Calculated properties

Task: estimate the B2GP-PLYP-D3(BJ)//ωB97X-D3(BJ) result for the gas-phase dissociative ionization e⁻ + isoprene → CH3CCH2⁺ + C2H3 + 2 e⁻ (parent molecule: 2-methyl-1,3-butadiene) (remark: this method's mean absolute error is over its lab check's limit).
Answer: 0 K thermochemical threshold energy 12.24 eV

Q: What does a mean-field microkinetic model on r2SCAN+rVV10//rev-vdW-DF2 (worse than guessing on published processes) give for thermal ALD of Ir on Ir(211) using Ir(CH$_{2}$CHCH$_{2}$)(CO)$_{3}$ and CH$_{3}$OH (doses: 10 Pa for 2 s then 100 Pa for 10 s, with 5 s purges) (remark: this model missed its lab check; every site acts as a step edge in the model; the precursor already loosens a ligand as it lands; the model has no sink for the precursor's carbon, so any that stays limits growth; self-limited growth, with solid C favoured; growth that counts as self-limited may still rise with the dose)?
A: The net Ir growth per cycle at 100 °C is 8.2 atoms/nm².

Q: What does rev-vdW-DF2//r2SCAN+rVV10 give for SiMe3(NHSiMe3) adsorbed on bare monoclinic HfO2(-111) (coverage 0.76 per nm², reacted: split into SiC3H9 (on O) and SiC3H10N (on Hf), 1 Si-N bond opened) (remark: not checked against measurements; other products may be lower)?
A: The E$_{ads}$ for reactive adsorption from the gas phase (negative if exothermic) is -1.96 eV.

Task: estimate the ωB97X-D3(BJ) result for gaseous Sn(OtBu)2⁻ (doublet, anion of: bis(tert-butoxo)tin).
Answer: shortest distance from the central tin atom to a ligand oxygen atom 2.065 Å, longest center-to-ligand Sn–O distance 2.096 Å and angle O-Sn-O 95 °

Q: What does HSE06 on r2SCAN geometries give for an O atom (bonded to 3 In; to 4 In without the defect; 2.91 Å from the defect) at interstitial H (charge -1; as a hydroxyl; nearest metals Ga at 2.3 Å, Zn at 2.5 Å, Ga at 2.6 Å, In at 2.8 Å and In at 2.8 Å) in amorphous In-Ga-Zn-O (In:Ga:Zn = 3:2:1) (remark: such values missed their lab check; a learned potential made the glass; metals trap two of the electrons, and in HSE06 such forms are almost never as stable as charge +1; includes a lasting rearrangement of the glass)?
A: The electric quadrupole coupling constant C_Q of the O-17 nucleus is 5.62 MHz.

Task: estimate the r2SCAN+rVV10 result for BBr$_{3}$ on α-cristobalite SiO$_{2}$(101) with 4.9 single silanols per nm² (coverage 0.61 × 10¹⁴ cm⁻², molecular state).
Answer: Bader charge on the adsorbate (net, positive for electron loss) 0.04 e and shift in the local vacuum level above the surface upon adsorption 0.56 eV

Task: estimate the ωB97M-V//ωB97X-D3(BJ) result for the gas-phase ion-pair formation e⁻ + Ir(Me-amd)(CO)2 → Ir(Me-amd)(CO)⁻ (rearranged) + CO⁺ + e⁻ (Me-amd: N,N'-dimethylacetamidinato) (remark: not checked against measurements).
Answer: 0 K thermochemical threshold energy 15.59 eV

Task: estimate the LAK on r2SCAN geometries result for a Ga atom (bonded to 4 O; 3.09 Å from the defect) at interstitial H (charge -1; as a hydroxyl; nearest metals Zn at 2.4 Å, In at 2.7 Å, In at 2.8 Å, Ga at 2.9 Å and In at 3.1 Å) in amorphous In-Ga-Zn-O (In:Ga:Zn = 2:2:1) (remark: such values missed their lab check; a learned potential made the glass; metals trap two of the electrons, and in HSE06 such forms are almost never as stable as charge +1).
Answer: gallium-71 quadrupolar coupling C_Q 19.2 MHz

Task: estimate the ωB97M-V//ωB97X-D3(BJ) result for the Al⁺ + I⁻ ion-pair channel in gas-phase electron–AlI collisions (remark: not checked against measurements).
Answer: 0 K thermochemical threshold energy 6.43 eV

Q: What does r2SCAN give for a missing silicon atom ($\mathrm{v_{Si}}$) in orthorhombic ZrSi (#63) (remark: this method missed its lab check on diffusion in compounds)?
A: The defect formation energy (effective), E$_{f}$^eff, for the on-stoichiometry crystal at 300 °C is 2.27 eV.

Task: estimate the ωB97X-D3(BJ) result for an intermediate of the gas-phase reaction Hf(CH3O)(MeCp)2(CH3) + cyclo[NHSiH2NHSiH2] → Hf(NHSiH2NHSiH2OCH3)(MeCp)2(CH3) (singlet, with both the old and the new bonds; second reactant: a molecular model of a silazane ring of two Si; surface modeled: silicon nitride).
Answer: length of the Hf–O bond that is cleaved in the reaction 2.37 Å, MBO(Hf–O) for the bond broken during the reaction 0.28, length of the Si–N bond that is cleaved in the reaction 2.00 Å, MBO(Si–N) for the bond broken during the reaction 0.63, Hf-N bond distance (bond that forms during the reaction) 2.24 Å and Mayer bond order of the Hf–N bond formed in the reaction 0.60

Task: estimate the r2SCAN+rVV10 result for AlMe2Cl on Br-terminated Si(100)-(2×1) with one Br per dimer atom (coverage 0.85 per nm², reacted: split into AlCH3ClBr (with Br from the surface, unbound) and CH3 (on Si), 1 Al-C bond opened) (remark: not checked against measurements; counts from the monomer, though the vapour can be largely dimers; other products may be lower).
Answer: E$_{ads}$ for reactive adsorption from the gas phase (negative if exothermic) -1.33 eV